| Crystal | Space group | Case | Theory | Remark | Result |
|---|---|---|---|---|---|
| HfO8Si2Sn | Imm2 | - | HSE06@PBE | - | calculated electronic band gap 4.84 eV |
| Br2CsK | P-3m1 | -0.75% (0001) biaxial strain | DFT (PBEsol) | - | V/N 40.2 Å³/atom |
| Al2As2GaP | P3m1 | uniaxially strained by -0.75% along [0001] | DFT (PBE) | doubtful | total (electronic + ionic) dielectric constant 12.4 |
| Mo3S3Se5W | P3m1 | +0.8% (0001) biaxial strain | GFN1-xTB (tight binding) | - | V/N 19.1 Å³/atom |